Computed values

When near-interface Sn_In plus F in an a-HfO$_2$/a-In$_2$O$_3$ stack (a-In$_2$O$_3$ side of interface 1, d = 6.6 Å) is calculated with TASK (remark: one site in one model; shallow levels aren't counted; the passivant doesn't stay bonded at the defect; includes a wider rearrangement of the stack), the stable charge with the Fermi level at the VBM of amorphous In2O3 is 2 e and the stable charge with the Fermi level at the CBM of amorphous In2O3 is 0.00 e.